Calculated properties

LiPdRuF6 (space group P312); r2SCAN+rVV10; largest atomic moment: 1.32 μB; magnetisation: 0.00 T; lead of parallel spins over the best other order: -2 meV per magnetic atom
SrCuAs2 (space group P4/nmm); GGA-PBE; formation energy: -0.6 eV/atom
Li2RuF6 (space group P42/mnm); r²SCAN; net magnetic moment: 0.0 μB/atom
CoVO3 (space group Cmcm); HSE06; calculated least direct gap: 3.48 eV
FeCoIr2 (space group Fm-3m); r²SCAN; largest atomic moment: 3.28 μB; magnetisation: 1.65 T; size of the spin polarisation at Fermi level: 48 %; lead of parallel spins over the best other order: 14 meV per magnetic atom
TiFeCoSb (space group F-43m); r²SCAN; largest atomic moment: 1.51 μB; magnetisation: 0.42 T; size of the spin polarisation at Fermi level: 99 %; lead of parallel spins over the best other order: 95 meV per magnetic atom
SrMnN2 (space group I-42d); r²SCAN; largest atomic moment: 2.50 μB; magnetisation: 0.62 T; size of the spin polarisation at Fermi level: 100 %; lead of parallel spins over the best other order: 10 meV per magnetic atom
Mg2MnCu3 (space group R-3m); r²SCAN; formation energy: -0.1 eV/atom